Computed values

When an O atom (bonded to 2 In and 1 Ga; 2.76 Å from the defect) at an O vacancy (charge 0; the missing O was bonded to 1 In, 1 Ga and 1 Zn; nearest metals Zn at 1.7 Å, In at 1.7 Å, Ga at 2.8 Å, In at 3.1 Å and Ga at 3.3 Å) in amorphous InGaZnO4 of low density (5.24 g/cm³) is calculated with HSE06 on r2SCAN geometries (remark: such values missed their lab check; a learned potential made the glass), the C_Q(¹⁷O) is 4.89 MHz.